We ran LDA on Sb8SeS11 (Pm, monoclinic) (remark: doubtful: it includes the strain energy of another functional's geometry) and found that its ΔH_mix relative to Sb2Se3 (Pnma) and Sb2S3 (Pnma) is 0.673 meV/atom.